body-centered cubic molybdenum, (110) surface plane, film thickness 6.7 Å | GGA-PBE | density of states within about 0.2 eV of the Fermi energy 1.012 states/eV per atom
niobium oxide phosphate (P4/nmm) | GGA-PBE | formation energy from the elements -2.5 eV atom⁻¹
WMoS2Te2 (Cm) | LDA | directional harmonic mean hole mass ⟨1/mh*⟩⁻¹ 1.439 m_e
CsKHCl (P4mm), Se_Cl center, substituted fraction x = 1/8 | GGA-PBEsol | energy of substitution 3.0 eV
In3Ga3Al2Sb8 (Cm) | LDA | volume per atom 30 A^3/atom
AlIn3N4 (Pm-3m) | PBE+D3 | highest Gamma-point phonon wavenumber of the calculated cell 533.9 cm-1
Cu4Al (R-3m), (10-11) surface, 6.8 Å film | GGA-PBEsol | surface energy 1.4 J/m²
hafnium tetrachloride (P2/c) | r²SCAN+rVV10 | formation energy from the elements -2.2 eV atom⁻¹; vs expt.: formation enthalpy = -237 kcal/mol (298 K)
stannic oxide (P6_3mc), two-dimensional crystal, 1-layer slab | GLLB-SC | calculated direct band gap 5.941 eV; vs expt.: bulk SnO2 (rutile, P42/mnm): band gap = 3.7 eV (0 K)
Al2AsP (P-4m2), Al_As[0] center, 32-atom simulation cell, with respect to the elemental phases | SevenNet-l3i5+D3(BJ) (machine-learned potential) | E_f 3.2 eV
Ga3AlN4 (Pm) | GFN1-xTB (tight binding) | volume per atom 13 A^3/atom
GeSi3C3Sn (P3m1), neutral C vacancy (next to 4 Si), 32-atom cell | GGA-PBEsol | density of states within about 0.4 eV of the Fermi energy 0.170 states/eV per atom
niobium mononitride (I4_1md), (110) surface plane, film thickness 5.1 Å | GGA-PBEsol | electron affinity 2.9 eV
Ga2AlAs3 (Imm2), Ga_Al[0] center, supercell size: 30 atoms | GGA-PBEsol | calculated widest band gap in the vicinity of the Fermi level 0.769 eV | calculated gap between the highest occupied and lowest unoccupied levels 0.769 eV
WMoAl10 (P312), V_Al[0] center (site 5 of 5), supercell size: 36 atoms | r²SCAN | average displacement of first-nearest-neighbor atoms away from the defect site -0.024 Å | greatest distance moved by any host atom 0.136 Å
SnPt2Se6 (P-3m1), Cl_Se center (site 1 of 3), substituted fraction x = 1/24 | PET-OMat-S (machine-learned potential) (remark: doubtful: it includes the strain energy of another functional's geometry) | energy of substitution 0.3 eV
In3Al2GaN6 (P31m) | rSCAN | calculated band gap 1.2 eV
Na3Cu5O4 (Cm) | GGA-PBEsol | calculated widest band gap in the vicinity of the Fermi level 0.848 eV | calculated gap between the highest occupied and lowest unoccupied levels 0.848 eV
9R-zinc(II) sulfide, (11-20) surface plane, film thickness 7.5 Å | GGA-PBE | electron affinity 3.3 eV; vs expt.: ZnS (cubic, F-43m): electron affinity = 3.9 eV (298 K)
La5LuO9 (Cm), N_O center (site 2 of 9), doped with 5.56% nitrogen | GGA-PBEsol | lattice parameter a 13.65 Å | b-axis lattice constant 3.854 Å | c-axis lattice parameter 9.010 Å | ⟨dNN⟩ (dopant site, 4-fold coordination) 2.452 Å | relative variation of the volume per atom 0.302 %
BaSrTiO4 (I4mm), (100) surface plane, film thickness 9.8 Å | revPBE | calculated band gap 1.8 eV
TiCoNi2Al2 (P3m1) | EAM (force field) (remark: without LO-TO splitting) | highest optical phonon frequency at Γ 286 cm-1
NbMo2CN2 (P-6m2), P_C center, substituted fraction x = 1/4 | GGA-PBEsol | density of states within about 0.4 eV of the Fermi energy 0.307 states/eV per atom
rhombohedral lanthanum oxyfluoride (R-3m), (0001) surface plane, film thickness 6.7 Å | PW91 (remark: doubtful: it includes the strain energy of another functional's geometry) | surface energy 0.8 J/m²